DFT results

- MnCuTl₂Cl₆ (P4/mnc, No. 128): r²SCAN+U formation energy -1.20 eV per atom
- CuVF7 (C2/m): r²SCAN+U formation energy -2.45 eV per atom
- Ag₆K₄Se₅ (Amm2, No. 38): GGA-PBE formation energy -0.55 eV per atom
- Be₃N₂ (P-4m2, No. 115): r²SCAN+rVV10 formation energy -1.10 eV per atom [measured: Be3N2 (α, Ia-3): formation enthalpy = -588.3 kJ/mol (single crystal, 298.15 K, reaction calorimetry)]
- HgMgCs₂F₆ (Fm-3m, No. 225): r2SCAN meta-GGA formation energy -2.85 eV per atom
- TlPt₄Rb (Cm, No. 8): DFT-LDA formation energy -0.09 eV per atom
- SnVTi (I4/mmm, No. 139): r2SCAN meta-GGA formation energy -0.20 eV per atom
- Pd₃Mn₁₃Ba₈O₄₀ (P2/m, No. 10): r²SCAN+U formation energy -2.08 eV per atom
- BiBa₂TlO₆ (R-3, No. 148): r2SCAN meta-GGA formation energy -1.86 eV per atom
- Mn₂TeO₆ (P-31m, No. 162): r²SCAN+U formation energy -1.54 eV per atom
- CuP₂O₆ (C2/c, No. 15): r2SCAN meta-GGA formation energy -1.96 eV per atom
- ThPb₂F₈ (P4/mmm, No. 123): HSE06 hybrid DFT formation energy -3.09 eV per atom
- Cr3Hf4S8 (C2/m): r2SCAN meta-GGA formation energy -1.37 eV per atom
- K2CuSbSe4 (C222): r²SCAN+rVV10 formation energy -0.69 eV per atom
- Mn2CrO6 (P21/c): r²SCAN+U formation energy -1.90 eV per atom
- EuP₂O₃N₂ (C2, No. 5): r2SCAN meta-GGA formation energy -1.95 eV per atom
- CuSr₂F₆ (Cmce, No. 64): GGA-PBEsol formation energy -3.14 eV per atom
- CsPd2F5 (Imma): r2SCAN meta-GGA formation energy -1.88 eV per atom
- PtZrGe (Pnma, No. 62): r²SCAN+rVV10 formation energy -1.08 eV per atom
- BeFeBF₇ (P1, No. 1): r²SCAN+U formation energy -3.01 eV per atom
- CrRb₃Cl₅ (C2/c, No. 15): r²SCAN+U+rVV10 formation energy -1.92 eV per atom
- TlAu3S2 (P-3m1): r2SCAN meta-GGA formation energy -0.19 eV per atom
- ThCs₂TeO₆ (P-3m1, No. 164): r2SCAN meta-GGA formation energy -2.09 eV per atom
- Mo5P3S2 (P-6m2): GGA-PBE formation energy -0.53 eV per atom